WC in P-6m2, WC structure, sheared on the (11-22) plane in the [11-2-3] direction, all other stresses zero
functional: r2SCAN
bond distance r_W–C (bond with the largest elongation, shear strain 0%): 2.199 angstrom
bond distance r_W–C (bond with the largest elongation, shear strain 1.4%): 2.201 angstrom
bond distance r_W–C (bond with the largest elongation, shear strain 3.5%): 2.205 angstrom
bond distance r_W–C (bond with the largest elongation, shear strain 7%): 2.215 angstrom
bond distance r_W–C (bond with the largest elongation, shear strain 10.5%): 2.230 angstrom
bond distance r_W–C (bond with the largest elongation, shear strain 14%): 2.251 angstrom